DFT results

At the r²SCAN+rVV10 level, NiCoPdFeMn2 [I4mm, no. 107] shows a DOS within ~0.4 eV of EF of 0.549 states/eV per atom, a spin polarization near the Fermi level of -48.11 % and a highest spin magnetic moment among all atomic sites of 3.892 Bohr magnetons.
At the r²SCAN+SOC level, the (10-10) surface plane of Sc-Pd-Cu compound Sc3Pd2Cu [P-3m1, no. 164] (t_film = 8.0 Å) shows a calculated energy band gap of 0.00 eV.
At the r²SCAN+SOC level, Ni-site Cd (Cd(Ni)) in bismuth nickel fluoride BiNiF6 [R-3, no. 148] (site fraction 1/4) shows a DOS within ~0.4 eV of EF of 0.148 states/eV per atom and a largest single-atom μ_orb (magnitude) of 0.037 Bohr magnetons.
According to HSE06 hybrid DFT, a neutral La-site vacancy (V(La)) (next to 3 Au and 10 Zn) in La-Pt-Au-Zn compound La2PtAuZn4 [Amm2, no. 38] (32 atoms/cell) has a DOS within ~0.4 eV of EF of 0.462 states/eV per atom.
According to DFT-LDA, a neutral Cu vacancy in Co2CuAl2 [I4/mmm] (25-atom cell, from the pure elements) (remark: doubtful: it includes the strain energy of another functional's geometry) has an E_form of 0.51 eV.
According to GGA-PBEsol, Zr substituting for Hf (3-fold site) in Hf5Co2Sb [Fmmm] (1 in 20) (remark: doubtful: it relaxed to a cell whose proportions differ from the given one's by over 8%) has a substitution energy E_sub of -0.08 eV.
According to GGA-PBEsol, Li2AgAsS4 [I-42m] has a lattice parameter along the a axis of 5.549 Å, a theoretical density of 3.322 g/cc, a nearest-neighbor distance averaged over all atoms of 2.282 Å and a mean separation ⟨d⟩ between sulfur and its 4 closest neighbors of 2.369 Å.
At the WC level, the (10-10) surface plane of Hf-Zr-Ru compound HfZr2Ru3 [P-3m1, no. 164] (t_film = 11.8 Å) shows a calculated energy band gap of 0.00 eV.
According to r2SCAN meta-GGA, ScY5SiSe3S2 [Cm, no. 8] has a formation enthalpy of -1.96 eV/atom.
At the r2SCAN meta-GGA level, Hf3Zr2C2N3 [R3m] shows a DOS within ~0.4 eV of EF of 0.239 states/eV per atom.
At the r2SCAN meta-GGA level, In-site Zn (Zn(In)) in strontium indium phosphide SrInP [P3m1, no. 156] (site fraction 1/9) (remark: doubtful) shows a substitution energy E_sub of 0.63 eV.
According to PBE0@PBE, LiNO3 [C2/c, no. 15] has a calculated widest band gap in the vicinity of the Fermi level of 6.019 eV and a calculated E_LUMO − E_HOMO of 6.019 eV.
At the HSE06 hybrid DFT level, the gold tin antimonide Au2SnSb [R-3m, no. 166] shows a calculated energy band gap of 0.00 eV.
At the HSE06 hybrid DFT level, Ba-site La (La(Ba)) in barium copper sulfide BaCu2S2 [I4/mmm, no. 139] (site fraction 1/5) (remark: doubtful) shows a calculated widest band gap in the vicinity of the Fermi level of 0.801 eV, a total magnetization of the cell of 0.500 Bohr magnetons and a highest spin magnetic moment among all atomic sites of 0.189 Bohr magnetons. Measurements on undoped BaCu2S2 (α, Pnma) find a band gap of 2.3 eV.
According to r²SCAN+D3(BJ)-ATM, Sb-site In (In(Sb)) in Sc6Sb2P [P-62m, no. 189] (In doping level: 8.33%) has a DOS within ~0.4 eV of EF of 1.059 states/eV per atom.
According to HSE06 hybrid DFT, the (11-20) surface of SrCuAs [P63/mmc] (6.3 Å film) (remark: doubtful: this k-mesh is coarse for a metal) has an ionisation energy of 4.09 eV.